{"compound": "Ti3MoC4", "space_group": "R-3m", "system": "(11-20) surface, 4.6 Å film", "method": "HSEsol", "electronic DOS in a window of about ±0.2 eV centered on the Fermi energy [states/eV per atom]": 0.290}
{"compound": "Ti5Ru4Al(101)", "space_group": "P4/mmm", "system": "film thickness 12.0 Å", "method": "DFT-r2SCAN", "electronic DOS in a window of about ±0.2 eV centered on the Fermi energy [states/eV per atom]": 0.561}
{"compound": "Ca3Zn2Ga(110)", "space_group": "P4/mmm", "system": "film thickness 10.2 Å", "method": "N12", "remark": "doubtful", "electronic DOS in a window of about ±0.2 eV centered on the Fermi energy [states/eV per atom]": 0.622}
{"compound": "CaY2Pd(110)", "space_group": "P4/mmm", "system": "film thickness 7.5 Å", "method": "TM", "electronic DOS in a window of about ±0.2 eV centered on the Fermi energy [states/eV per atom]": 1.008}
{"compound": "LiO3", "space_group": "Imm2", "system": "(010) surface, 12.4 Å film", "method": "optB88-vdW", "electronic DOS in a window of about ±0.2 eV centered on the Fermi energy [states/eV per atom]": 0.199}
{"compound": "Ba8ZnGa2(110)", "space_group": "C2/m", "system": "film thickness 11.0 Å", "method": "v2-sregTM", "electronic DOS in a window of about ±0.2 eV centered on the Fermi energy [states/eV per atom]": 1.175}
{"compound": "TiV6Mo5(010)", "space_group": "Cmmm", "system": "film thickness 19.4 Å", "method": "r2SCAN+SOC", "electronic DOS in a window of about ±0.2 eV centered on the Fermi energy [states/eV per atom]": 1.050}
{"compound": "Y2C electride", "space_group": "R-3m", "system": "(10-11) surface, 6.1 Å film", "method": "MS-B86bl", "electronic DOS in a window of about ±0.2 eV centered on the Fermi energy [states/eV per atom]": 1.235}
{"compound": "La5Ir2(001)", "space_group": "C2/c", "system": "film thickness 10.9 Å", "method": "DFT-r2SCAN", "electronic DOS in a window of about ±0.2 eV centered on the Fermi energy [states/eV per atom]": 1.082}
{"compound": "TiNb2Mo3(010)", "space_group": "Amm2", "system": "film thickness 6.8 Å", "method": "r2SCAN+D3(BJ)", "electronic DOS in a window of about ±0.2 eV centered on the Fermi energy [states/eV per atom]": 1.200}
{"compound": "Sr3CaZn2", "system": "(110) film, about 8 Å thick, with Y for the outermost Ca", "method": "DFT-HSE06", "electronic DOS in a window of about ±0.2 eV centered on the Fermi energy [states/eV per atom]": 0.773}
{"compound": "NbV6Mo2", "system": "(001) film, about 9 Å thick (on the ordered crystal's own axes), with Ti for the outermost V", "method": "vdW-DF-cx", "electronic DOS in a window of about ±0.2 eV centered on the Fermi energy [states/eV per atom]": 1.236}
{"compound": "CrIr5", "system": "(10-10) film, about 12 Å thick ({11-20} on the underlying hexagonal axes), with Rh for the outermost Ir", "method": "HSE12s", "electronic DOS in a window of about ±0.2 eV centered on the Fermi energy [states/eV per atom]": 0.596}
{"compound": "VSn", "space_group": "I4/mmm", "method": "BLYP", "electronic DOS in a window of about ±0.2 eV centered on the Fermi energy [states/eV per atom]": 0.794, "average vF [10⁵ m/s]": 2.928}
{"compound": "VPd", "space_group": "P4/nmm", "method": "DFT-PBEsol", "electronic DOS in a window of about ±0.2 eV centered on the Fermi energy [states/eV per atom]": 0.978, "second-order elastic constant C11 [GPa]": 215.8, "second-order elastic constant C12 [GPa]": 230.0, "second-order elastic constant C13 [GPa]": 185.0, "second-order elastic constant C33 [GPa]": 234.1, "second-order elastic constant C44 [GPa]": 84.63}
{"compound": "CaMgPd", "space_group": "Pnma", "system": "(001) surface, 12.6 Å film", "method": "DFT-PBEsol", "electronic DOS in a window of about ±0.2 eV centered on the Fermi energy [states/eV per atom]": 0.416}